DFT results

amorphous indium gallium zinc oxide with an atomic ratio of In:Ga:Zn = 1:1:2, hydroxyl's O at interstitial H (charge +1) by r2SCAN with half a core hole (remark: such values missed their lab check; a learned potential made the glass; some sites include a lasting rearrangement of the glass) => spectral centroid E_c of the O K-edge absorption over 528–548 eV at 1 eV broadening, calibrated using the measured ZnO peak and averaged over the 9 sites with 1 In + 2 Zn coordination 540.10 eV, site-averaged O K-edge XANES centroid for O coordinated by 3 Zn (3 sites, range 528–548 eV, broadening 1 eV, aligned to the experimental ZnO peak) 540.28 eV, mean change in the oxygen K-edge X-ray absorption onset energy of the same atom on introducing the defect (34 sites) 2.11 eV, O K-edge absorption onset shift relative to the same atom without the defect, minimum over 34 sites 1.43 eV, shift in the O K-edge onset energy relative to the same atom in the defect-free structure, highest value among 34 sites 2.61 eV, O K-edge onset shift std. dev. (1σ, 34 sites) 0.30 eV
aqueous conversion of [Ni(NH3)4(H2O)2]³⁺ (octahedral, doublet) to [Ni(NH3)4(H2O)2]³⁺ (octahedral, quartet) by LC-ωPBE-D3(BJ)/SMD//B3LYP-D4 with no outer waters (remark: not checked against measurements) => standard Gibbs energy change at 25 °C 131.2 kJ/mol
bare monoclinic HfO2(001), etch step *HfCl + HCl(g) → *HfCl-Cl + H (on 1 O), where Cl is shared with Hf (HCl splitting its H-Cl bond; once the site has reacted with 1 HCl), 1.06 nm² cell by transition-state theory on ωB97M-V//r2SCAN+rVV10 (remark: not checked against measurements; the surface is metastable, as it has a lower form) => log10(rate/s⁻¹) per free site, from the gas at 1 Torr and 250 °C 4.0, log10(rate/s⁻¹) per free site, from the gas at 1 Torr and 600 °C 3.4, log10 of the rate constant (s⁻¹) from the adsorbed state at 25 °C 10.3, log10 of the rate constant (s⁻¹) from the adsorbed state at 250 °C 10.9, log10 of the rate constant (s⁻¹) from the adsorbed state at 600 °C 11.3
YAl3N4 in Cm, Ce at the Y position (Ce_Y), ordered alloy, chemical potentials referenced to the elemental phases by rev-vdW-DF2 with HSE06 band edges (remark: not checked against measurements) => defect formation enthalpy with the Fermi energy at midgap 0.89 eV, stable charge state q at midgap E_F 1 e
the aqueous cleavage of the Si-O bond of Si(OH)3-OSi(OH)2F (a cluster model of SiO2) by HF, 3 further explicit waters, etchant at 1 mol/L, associative path by ωB97M-V/SMD//B3LYP-D4 (remark: this method missed its lab check; the change with temperature is unreliable) => ΔG‡ at 80 °C (maximum rise in G from the reactants or any prior minimum) 58.6 kJ/mol, log10 of the Eyring rate constant per bond (s⁻¹) at 80 °C and 1 M etchant 4.2
seventh intermediate in the aqueous cleavage of the Si-O bond of Si(NH2)2(OH)-OSiH3 (a cluster model of silicon oxynitride) by H3PO4 with H3O⁺, 3 further explicit waters, etchant at 1 mol/L, its parts already together, associative path; at this point: adduct by B3LYP-D4/C-PCM => d(Si–O) for the bond to the leaving group 1.877 Å
splitting of surface-bound C2H2 into surface-bound CHC and H on the Al/Rh-terminated (110) face of RhAl already carrying 15.8 adsorbed aluminum atoms per square nanometer, surface cell area 1.01 nm² by r2SCAN+rVV10//rev-vdW-DF2 (remark: the same calculation in rev-vdW-DF2 missed its lab check on clean surfaces' barriers; the surface itself rearranges; an adsorbed state may be short-lived) => activation barrier for the back reaction starting from separately adsorbed products 0.61 eV
platinum in Fm-3m, Ar–vacancy complex, Ar atmosphere, P = 1 bar, vacancy fraction at its equilibrium value, no compounds assumed to form by DFT-r2SCAN (remark: not checked against measurements; run without spin, though r2SCAN would give the crystal moments) => log₁₀ c_eq (dissolved Ar atoms per host atom, T = 100 °C) -84.9, log₁₀ c_eq (dissolved Ar atoms per host atom, T = 400 °C) -50.1, log₁₀ c_eq (dissolved Ar atoms per host atom, T = 800 °C) -33.9